Within time-dependent r²SCAN, CaCuSi₂ (No. 63) is found to have a position of the main maximum of −Im(1/ε) in TD-DFT of 16.0 eV.
GdCuAl3 (I4mm) was studied in time-dependent r²SCAN, where its position of the main maximum of −Im(1/ε) in TD-DFT equals 15.0 eV.
Within time-dependent r²SCAN, MnSi₂ (No. 123) is found to have a position of the main maximum of −Im(1/ε) in TD-DFT of 21.1 eV.
Cu₂AlSi₂ (No. 129) was studied in time-dependent r²SCAN, where its position of the main maximum of −Im(1/ε) in TD-DFT equals 17.7 eV.
Within time-dependent r²SCAN, Ti3Mo3B4 (Amm2) is found to have a position of the main maximum of −Im(1/ε) in TD-DFT of 23.4 eV.
Hf₂VFeAl₂ (No. 38) was studied in time-dependent r²SCAN, where its position of the main maximum of −Im(1/ε) in TD-DFT equals 18.3 eV.
GdRu3B2 (P6/mmm) was studied in time-dependent LDA, where its position of the main maximum of −Im(1/ε) in TD-DFT equals 31.0 eV.
NaMg₂Al₆VSi₆O₁₉(BO₃)₃(OH)₃ (No. 8) was studied in time-dependent r²SCAN, where its position of the main maximum of −Im(1/ε) in TD-DFT equals 25.0 eV.
Within time-dependent r²SCAN, Mn₂Ge (No. 194) is found to have a position of the main maximum of −Im(1/ε) in TD-DFT of 19.2 eV.
chalcopyrite LiInSe₂ was studied in time-dependent r²SCAN, where its position of the main maximum of −Im(1/ε) in TD-DFT equals 14.7 eV.
SrCoRuO₅ (No. 15) was studied in time-dependent r²SCAN, where its position of the main maximum of −Im(1/ε) in TD-DFT equals 31.4 eV.
Within time-dependent r²SCAN, FeNi₄ (No. 87) is found to have a position of the main maximum of −Im(1/ε) in TD-DFT of 29.1 eV.
Within time-dependent r²SCAN, IrAl5 (I4/mcm) is found to have a position of the main maximum of −Im(1/ε) in TD-DFT of 16.9 eV.
Within time-dependent r²SCAN, Mn₃Fe₃(PO₄)₄ (No. 4) is found to have a position of the main maximum of −Im(1/ε) in TD-DFT of 24.3 eV.
V3B4 (Immm) was studied in time-dependent r²SCAN, where its position of the main maximum of −Im(1/ε) in TD-DFT equals 24.9 eV.
Within time-dependent r²SCAN, EuRhIn2 (Cmcm) is found to have a position of the main maximum of −Im(1/ε) in TD-DFT of 13.0 eV.